Relaxed structures from a DFT study of a free-standing 1.21 nm thick (110) film of Rh (Fm-3m); 9 atomic layers, with 9.8 N atoms/nm² adsorbed in an ordered layer on the top face

They can include metastable forms, forms that only their symmetry keeps from distorting, and reference structures, such as a clean host or a free molecule. Many lattices were held, and may come from another functional.

A film (1 N and 9 Rh atoms), relaxed in PBEsol:
10
Lattice="2.6902 0 0 0 3.8045 0 0 0 25.8" pbc="T T F"
Rh 0.013 0.007 7.702
Rh 1.359 1.909 8.892
Rh 0.012 0.007 10.247
Rh 1.358 1.909 11.597
Rh 0.013 0.007 12.883
Rh 1.355 1.909 14.219
Rh 0.005 0.006 15.571
Rh 1.348 1.907 16.875
Rh 0.004 0.003 18.25
N 1.348 3.797 19.434

A film (1 N and 9 Rh atoms), relaxed in PBEsol:
10
Lattice="2.6902 0 0 0 3.8045 0 0 0 25.8" pbc="T T F"
Rh 0.008 0.087 7.679
Rh 1.354 1.99 8.858
Rh 0.01 0.09 10.228
Rh 1.355 1.995 11.565
Rh 0.009 0.096 12.841
Rh 1.353 2.001 14.205
Rh 0.008 0.1 15.537
Rh 1.355 2.007 16.883
Rh 0.009 0.108 18.247
N 0.008 0.134 19.887

A film (1 N and 9 Rh atoms), relaxed in PBEsol:
10
Lattice="2.6902 0 0 0 3.8045 0 0 0 25.8" pbc="T T F"
Rh 0.075 0.005 7.692
Rh 1.42 1.907 8.881
Rh 0.075 0.005 10.25
Rh 1.42 1.907 11.58
Rh 0.075 0.005 12.887
Rh 1.42 1.907 14.226
Rh 0.075 0.005 15.531
Rh 1.42 1.907 16.924
N 0.075 1.907 18.393
Rh 0.075 0.005 18.47

A film (1 N and 9 Rh atoms, net moment 0.4 μB), relaxed in r2SCAN:
10
Lattice="2.6902 0 0 0 3.8045 0 0 0 25.8" pbc="T T F"
Rh 0.075 0.005 7.614
Rh 1.42 1.907 8.82
Rh 0.075 0.005 10.214
Rh 1.42 1.907 11.554
Rh 0.075 0.005 12.873
Rh 1.42 1.907 14.23
Rh 0.075 0.005 15.547
Rh 1.42 1.907 16.968
N 0.075 1.907 18.447
Rh 0.075 0.005 18.565

A film (1 N and 9 Rh atoms), relaxed in PBEsol:
10
Lattice="2.6902 0 0 0 3.8045 0 0 0 25.8" pbc="T T F"
Rh 0.01 3.776 7.678
Rh 1.355 1.877 8.869
Rh 0.01 3.785 10.231
Rh 1.355 1.874 11.557
Rh 0.01 3.765 12.874
Rh 1.355 1.884 14.204
Rh 0.01 0.012 15.527
Rh 1.355 1.812 16.914
Rh 0.01 3.66 18.352
N 1.355 2.332 18.737

A film (1 N and 9 Rh atoms), relaxed in r2SCAN:
10
Lattice="2.6902 0 0 0 3.8045 0 0 0 25.8" pbc="T T F"
Rh 0.01 3.778 7.608
Rh 1.355 1.879 8.811
Rh 0.01 3.785 10.183
Rh 1.355 1.875 11.532
Rh 0.01 3.768 12.863
Rh 1.355 1.884 14.205
Rh 0.01 0.014 15.549
Rh 1.355 1.823 16.954
Rh 0.01 3.662 18.453
N 1.355 2.308 18.786

A film (1 N and 9 Rh atoms, net moment 1.2 μB), relaxed in r2SCAN:
10
Lattice="2.6902 0 0 0 3.8045 0 0 0 25.8" pbc="T T F"
Rh 0.01 3.778 7.601
Rh 1.355 1.88 8.805
Rh 0.01 3.786 10.193
Rh 1.355 1.876 11.531
Rh 0.01 3.769 12.864
Rh 1.355 1.884 14.21
Rh 0.01 0.013 15.549
Rh 1.355 1.822 16.953
Rh 0.01 3.662 18.453
N 1.355 2.307 18.785
